Simulation summary

La₃Al₁₅Hf₅O₃₇ (Cc, monoclinic)
functional: HSE
mean first-shell distance at the Hf site: 2.087 Å

HfWO₅ (Cm, monoclinic)
functional: r²SCAN
mean first-shell distance at the Hf site: 1.962 Å

Hf5Fe (C2/m)
functional: GGA-PBEsol
mean first-shell distance at the Hf site: 3.077 Å

Hf₃VN (C2/m, monoclinic)
functional: r²SCAN
mean first-shell distance at the Hf site: 2.203 Å